Simulation summary

Within DFT (r2SCAN), Ti substituting for Sc at the Σ5 (310)[001] symmetric tilt grain boundary in L12 Al3Sc (most stable site, one solute atom per 1.06 nm²) is found to have a closest Ti-Al separation at the solute atom of 2.77 Å, a closest Ti-Sc separation at the solute atom of 3.43 Å, a net atomic charge of the Ti solute (Bader) of 0.89 e and a V_Vor(Ti solute) of 16.6 Å^3.